Computed values

Ge_Ru substitutional defect in amorphous Ru72B28, mean over sites | RPBE on r²SCAN geometries (remark: not checked against measurements; a learned potential made the glass; some hops end in hardly any well; some hops don't start from their lowest state; only 2 sites gave a value; sites were chosen for an easy hop of the host's atom) | vacancy-mediated migration barrier into an adjacent Ru vacancy 0.64 eV